Within RPBE//r²SCAN+rVV10, the reaction Cl(g) → Cl(surface) on AlN(10-10) + 13.0 Cl/nm² (adsorbed on the bare surface) (surface area of 0.93 nm² per cell) (remark: not checked against measurements; a rebuilt layer, which a real surface needn't reach) is found to have a mean reaction energy (from zero up to this coverage) of -2.19 eV. The reaction HCl(g) → HCl(surface, split or whole) on HCl/Ge(100) at a coverage of 6.3 HCl per nm², starting from the clean p(2×2) buckled-dimer surface (surface area of 1.28 nm² per cell) was studied in rev-vdW-DF2//r²SCAN+rVV10 (remark: r2SCAN+rVV10 missed its lab check on metals; a rebuilt layer, which a real surface needn't reach), where its mean reaction energy (from zero up to this coverage) equals -0.95 eV and its mean reaction energy (from 4.7 per nm² up to this coverage) equals -0.20 eV. Within RPBE//r²SCAN+rVV10, the reaction Cl(g) → Cl(surface) on RuAl(110) + 12.0 Cl/nm² (adsorbed on the bare surface) (surface area of 1.00 nm² per cell) (remark: r2SCAN+rVV10 missed its lab check; a rebuilt layer, which a real surface needn't reach; r2SCAN+rVV10's magnetism here may be an artefact) is found to have a mean reaction energy (from zero up to this coverage) of -2.76 eV. Within HSE06//r²SCAN+rVV10, the reaction O(surface) + Br2(g) → 2 Br(surface) + 1/2 O2(g) on initially clean monoclinic HfO2(-111) with 5.3 × 10¹⁴ O atoms per cm² replaced, each by 2 Br atoms (surface area of 1.31 nm² per cell) (remark: not checked against measurements; a rebuilt layer, which a real surface needn't reach) is found to have a mean reaction energy (from zero up to this coverage) of 0.86 eV. Within r²SCAN+rVV10, the reaction H(g) → H(surface) on H/Ni(110) with 23.6 H atoms nm⁻² adsorbed on the originally clean surface (surface area of 0.68 nm² per cell) (remark: this method missed its lab check; its electronic state is in doubt) is found to have a mean reaction energy (from zero up to this coverage) of -2.75 eV. The reaction O(surface) + F2(g) → 2 F(surface) + 1/2 O2(g) on F-bearing a-Al2O3 in a rearranged geometry after 1:2 exchange of O for F at 2.7 O sites/nm² (surface area of 1.11 nm² per cell) was studied in RPBE//r²SCAN+rVV10 (remark: not checked against measurements; one patch of a glass that a learned potential made), where its mean reaction energy (from zero up to this coverage) equals -4.22 eV. Within (RPA+rSE)@PBEsol//r²SCAN+rVV10, the reaction 1/2 Br2(g) → Br(surface) on initially bare Si0.5Ge0.5(100), with buckled dimers (p(2×2)), after adsorbing 9.8 Br per nm² (surface area of 1.23 nm² per cell) (remark: r2SCAN+rVV10 missed its lab check on metals; a rebuilt layer, which a real surface needn't reach; one random arrangement of the alloy) is found to have a mean reaction energy (from zero up to this coverage) of -1.70 eV. The reaction N(surface) + 3 HCl(g) → 3 Cl(surface) + NH3(g) on initially bare TiN(111), ending in Ti, after replacing 1.1 N per nm² by 3 Cl each (surface area of 0.93 nm² per cell) was studied in rev-vdW-DF2//r²SCAN+rVV10 (remark: not checked against measurements; its electronic state is in doubt), where its mean reaction energy (from zero up to this coverage) equals -6.16 eV. The reaction 1/2 H2(g) → H(surface) on H/Pd(111) with 5.1 H atoms nm⁻² adsorbed on the originally clean surface (surface area of 0.79 nm² per cell) was studied in rev-vdW-DF2//r²SCAN+rVV10 (remark: r2SCAN+rVV10 missed its lab check; its electronic state is in doubt; r2SCAN+rVV10's magnetism here may be an artefact), where its mean reaction energy (from zero up to this coverage) equals -0.54 eV and its mean reaction energy (from 3.8 per nm² up to this coverage) equals -0.54 eV. The reaction 1/2 O2(g) → O(surface) on initially bare diamond(100), with symmetric dimers (2×1), after adsorbing 15.8 O per nm² (1.01 nm² cell) was studied in rev-vdW-DF2//r²SCAN+rVV10 (remark: r2SCAN+rVV10 missed its lab check on metals; a rebuilt layer, which a real surface needn't reach; r2SCAN+rVV10's magnetism here may be an artefact), where its mean reaction energy (from zero up to this coverage) equals -2.93 eV and its mean reaction energy (from 7.9 per nm² up to this coverage) equals -3.03 eV. Within rev-vdW-DF2//r²SCAN+rVV10, the reaction N(g) → N(surface) on N/Cu(110) with 8.4 N atoms nm⁻² adsorbed on the originally clean surface (surface area of 0.72 nm² per cell) (remark: r2SCAN+rVV10 missed its lab check; a rebuilt layer, which a real surface needn't reach) is found to have a mean reaction energy (from zero up to this coverage) of -4.56 eV. The reaction H(g) → H(surface) on NiAl(110) + 26.0 H/nm² (adsorbed on the bare surface) (surface area of 0.92 nm² per cell) was studied in r²SCAN+rVV10 (remark: this method missed its lab check; a rebuilt layer, which a real surface needn't reach), where its mean reaction energy (from zero up to this coverage) equals -2.38 eV. The reaction HF(g) → HF(surface, split or whole) on clean (10-10) surface of GaN following HF adsorption to a coverage of 2.0 molecules/nm² (surface area of 0.99 nm² per cell) was studied in HSE06//r²SCAN+rVV10 (remark: not checked against measurements), where its mean reaction energy (from zero up to this coverage) equals -2.84 eV and its mean reaction energy (from 1.0 per nm² up to this coverage) equals -3.05 eV. The reaction H2O(g) → O(surface) + H2(g) on 1L MoS2, adsorbed oxygen at an areal density of 5.7 atoms/nm² (surface area of 1.40 nm² per cell) was studied in rev-vdW-DF2//r²SCAN+rVV10 (remark: not checked against measurements; a rebuilt layer, which a real surface needn't reach), where its mean reaction energy (from zero up to this coverage) equals 1.37 eV. Within r²SCAN+rVV10, the reaction HF(g) → HF(surface, split or whole) on reconstructed fluorinated β-Ga2O3(010) with terminal and bridging F after adsorption of 2.9 HF/nm² (surface area of 1.37 nm² per cell) (remark: not checked against measurements; a rebuilt layer, which a real surface needn't reach) is found to have a mean reaction energy (from zero up to this coverage) of -1.15 eV and a mean reaction energy (from 1.5 per nm² up to this coverage) of -1.23 eV. Within r²SCAN+rVV10, the reaction O(surface) + H2S(g) → S(surface) + H2O(g) on initially bare anatase TiO2(101), after replacing 2.6 O per nm² by S (surface area of 1.16 nm² per cell) (remark: not checked against measurements) is found to have a mean reaction energy (from zero up to this coverage) of 0.20 eV and a mean reaction energy (from 1.7 per nm² up to this coverage) of 0.18 eV. The reaction OH(surface) + HBr(g) → Br(surface) + H2O(g) on hydroxylated monoclinic ZrO2 (-111) slab, 4.5 bridging OH per nm², 1.5 OH per nm² replaced by Br (surface area of 1.33 nm² per cell) was studied in RPBE//r²SCAN+rVV10 (remark: not checked against measurements), where its mean reaction energy (from zero up to this coverage) equals -0.58 eV and its mean reaction energy (from 0.8 per nm² up to this coverage) equals -0.55 eV. Within r²SCAN+rVV10, the reaction HCl(g) → Cl(surface) + 1/2 H2(g) on Cl/Mo(110) with 14.3 Cl atoms nm⁻² adsorbed on the originally clean surface (surface area of 0.84 nm² per cell) (remark: this method missed its lab check; a rebuilt layer, which a real surface needn't reach) is found to have a mean reaction energy (from zero up to this coverage) of -1.35 eV. Within RPBE//r²SCAN+rVV10, the reaction OH(surface) + HCl(g) → Cl(surface) + H2O(g) on hydroxylated bixbyite In2O3(111) with a bridging OH coverage of 3.4 per nm², in which 0.6 OH per nm² have been replaced by Cl (surface area of 1.78 nm² per cell) (remark: not checked against measurements) is found to have a mean reaction energy (from zero up to this coverage) of -0.88 eV. The reaction 1/2 Cl2(g) → Cl(surface) on GaAs(110) + 11.8 Cl/nm² (adsorbed on the bare surface) (surface area of 1.35 nm² per cell) was studied in r²SCAN+rVV10 (remark: this method missed its lab check on metals; a rebuilt layer, which a real surface needn't reach), where its mean reaction energy (from zero up to this coverage) equals -1.64 eV and its mean reaction energy (from 8.9 per nm² up to this coverage) equals -1.19 eV. The reaction N(surface) + 3/2 F2(g) → 3 F(surface) + 1/2 N2(g) on rearranged form of amorphous Si3N4 with F and NH, after replacing 0.9 N per nm² by 3 F each (surface area of 1.16 nm² per cell) was studied in HSE06//r²SCAN+rVV10 (remark: not checked against measurements; its edge-sharing tetrahedra may be unusually reactive; one patch of a glass that a learned potential made), where its mean reaction energy (from zero up to this coverage) equals -11.85 eV. Within rev-vdW-DF2//r²SCAN+rVV10, the reaction O(surface) + 2 HCl(g) → 2 Cl(surface) + H2O(g) on initially bare wurtzite ZnO(10-10) with 3.0 O per 100 Å² each replaced by 2 Cl (surface area of 1.34 nm² per cell) (remark: not checked against measurements; a rebuilt layer, which a real surface needn't reach) is found to have a mean reaction energy (from zero up to this coverage) of -2.32 eV and a mean reaction energy (from 1.5 per nm² up to this coverage) of -2.42 eV. The reaction HF(g) → HF(surface, split or whole) on rearranged OH-bearing amorphous Ta2O5 surface at an adsorbed HF coverage of 0.8 nm⁻² (surface area of 1.27 nm² per cell) was studied in r²SCAN+rVV10 (remark: not checked against measurements; one patch of a glass that a learned potential made), where its mean reaction energy (from zero up to this coverage) equals -1.37 eV. The reaction 1/2 H2(g) → H(surface) on initially bare InP(110), after adsorbing 1.4 H per nm² (1.47 nm² cell) was studied in (RPA+rSE)@PBEsol//r²SCAN+rVV10 (remark: r2SCAN+rVV10 missed its lab check on metals), where its mean reaction energy (from zero up to this coverage) equals -0.07 eV.